DFT results

crystal & space group & system & theory & lowest optical phonon at the zone centre (negative if imaginary) [cm⁻¹] \\
\hline
Cd4Te3Se & P-43m & +3% biaxial strain in the (111) plane, other dimensions held & LDA & 41.95 \\
iron(III) vanadate & Cmmm & - & PET-OMat-S (machine-learned potential) & -307.2 \\